{"formula": "3C-SiC", "case": "C on the Si site adjacent to C on the Si site, 3C polytype, charge +1, spin 1/2, about Cs symmetry, nucleus: C with 1 C at 1.57 Å and 2 Si at 1.90 Å, with the most spin", "xc": "HSE06 hybrid DFT", "isotropic ¹³C hyperfine coupling constant [MHz]": 100, "dipolar part of the ¹³C hyperfine interaction, (A∥ − A_iso)/2 [MHz]": 61.8, "∫(ρ↑ − ρ↓) dV over the atom's Voronoi cell [electrons]": 0.678, "s-projected spin magnetization within the atom's PAW sphere [electrons]": 0.026, "integrated p spin density inside the atomic PAW sphere [electrons]": 0.347}
{"formula": "diamond (C)", "case": "substitutional Na, charge 0, spin 3/2, about Td symmetry, nucleus: C with 4 C at 1.54 to 1.55 Å, 2.54 Å from the atom with the most spin, mean of 12 alike", "xc": "DD-PBE0 on HSE06 geometries", "isotropic ¹³C hyperfine coupling constant [MHz]": 3.56, "dipolar part of the ¹³C hyperfine interaction, (A∥ − A_iso)/2 [MHz]": -0.43, "∫(ρ↑ − ρ↓) dV over the atom's Voronoi cell [electrons]": 0.014}
{"formula": "monoclinic Ga2O3", "case": "substitutional C on the O site adjacent to substitutional Si on the Ga site, charge 0, spin 1/2, on the Ga site with 4 O at a mean 1.84 Å and the O site with 3 Ga at a mean 1.87 Å, about C1 symmetry, nucleus: C with 1 Si at 1.77 Å and 2 Ga at 1.89 to 1.94 Å, part of the defect and with the most spin", "xc": "PBEsol on HSE06 geometries", "isotropic ¹³C hyperfine coupling constant [MHz]": 65.7, "dipolar part of the ¹³C hyperfine interaction, (A∥ − A_iso)/2 [MHz]": 65.3, "∫(ρ↑ − ρ↓) dV over the atom's Voronoi cell [electrons]": 0.748}
{"formula": "alpha-Al2O3", "sg": "R-3c", "case": "C on Al's site next to Y on Al's site, charge +2, spin 1/2, about C1 symmetry, nucleus: C with 3 O at 1.29 to 1.30 Å, part of the defect, 2.99 Å from the atom with the most spin", "xc": "HSE06 hybrid DFT", "isotropic ¹³C hyperfine coupling constant [MHz]": -0.04, "dipolar part of the ¹³C hyperfine interaction, (A∥ − A_iso)/2 [MHz]": 0.61, "∫(ρ↑ − ρ↓) dV over the atom's Voronoi cell [electrons]": 0.000}
{"formula": "alpha-quartz SiO2", "sg": "P3221, trigonal", "case": "substitutional C on the Si site adjacent to a Si monovacancy, charge -3, spin 1/2, about C1 symmetry, nucleus: C with 3 O at 1.20 to 1.35 Å, part of the defect, 8.78 Å from the atom with the most spin", "xc": "r²SCAN on HSE06 geometries", "remark": "HSE06, which gave the structure, may spread the hole too far; in a test radical the isotropic part was over 25% off the all-electron value", "isotropic ¹³C hyperfine coupling constant [MHz]": 0.00, "dipolar part of the ¹³C hyperfine interaction, (A∥ − A_iso)/2 [MHz]": 0.06}